Simulation summary

Compound & Space group & Functional & Result & observed \\
\hline
CrVO4-type indium orthophosphate & Cmcm & GW (G0W0 from r²SCAN) & calculated direct band gap 5.94 eV; quasiparticle weight at the valence band maximum 0.80; quasiparticle weight at the conduction band minimum 0.86; calculated E_gap with SO coupling 5.65 eV; calculated spin-orbit-corrected direct band-gap energy 5.94 eV & band gap 4.5 eV (orthorhombic) \\
TaP₂NCl₁₂ & C2/c & r²SCAN+rVV10 & calculated direct band gap 3.32 eV; calculated E_gap with SO coupling 3.21 eV & - \\
NaNpF₆ & Fm-3m & r²SCAN+U & calculated direct band gap 2.05 eV; calculated E_gap with SO coupling 1.81 eV & - \\
Zn3Al2S6 & R3 & HSE06 & calculated direct band gap 3.77 eV; calculated E_gap with SO coupling 3.77 eV & - \\
potassium tetrachloroplumbate(II) & Pbam & HSE06 & calculated direct band gap 4.72 eV; calculated E_gap with SO coupling 3.77 eV; calculated spin-orbit-corrected direct band-gap energy 4.15 eV & - \\
C₁₁H₁₃N₅O₄ & P2₁ & HSE06 & calculated direct band gap 4.66 eV; calculated E_gap with SO coupling 4.55 eV & - \\
scandium orthoaluminate perovskite & - & GW (G0W0 from r²SCAN) & calculated direct band gap 7.85 eV; quasiparticle weight at the valence band maximum 0.79; quasiparticle weight at the conduction band minimum 0.79 & - \\
CaSe₂ & I4/mcm & HSE06 & calculated direct band gap 2.54 eV; calculated E_gap with SO coupling 1.25 eV & - \\